DFT results

Crystal	System	Theory	Remark	E − E(R3m, form 1) [meV atom⁻¹]
wurtzite zinc(II) sulfide	initial structure: wurtzite	TPSS	doubtful: it includes the strain energy of another functional's geometry	0.45